Calculated properties

- Mo6Cr7 (space group R-3m, #166), (10-11) surface, 12.3 Å thick film: DFT (PBEsol) work function φ 4.32 eV
- trirutile Ta2VO6, (100) surface, 4.8 Å thick film: r2SCAN meta-GGA (remark: not the ground state) computed bandgap energy 1.27 eV
- SrReO3 (space group C2/m, #12), (100) surface, 12.3 Å thick film: HSE06 hybrid DFT (remark: doubtful: it includes the strain energy of another functional's geometry) surface energy σ 0.45 J m-2
- SnAs, (100)-oriented film, about 8 Å thick, with lead in place of the outermost tin: DFT-LDA computed bandgap energy 0.00 eV
- hexagonal La2O3 (space group P-3m1, #164), (10-11) surface, 8.9 Å thick film: r2SCAN+D3(BJ)-ATM+SOC VBM depth below vacuum 2.42 eV
- Pb5S3SeTe (space group Imm2): GAM computed minimum direct band gap 0.472 eV
- MgNiSn2 (space group Cmmm, #65), substitutional Pd on the Ni site (Pd_Ni), 1 out of 9: r2SCAN meta-GGA substitution energy -0.83 eV
- Ga3NPAs (space group Cm, #8): r2SCAN meta-GGA a 12.24 Å, cell length b 3.683 Å, unit-cell edge length c 10.32 Å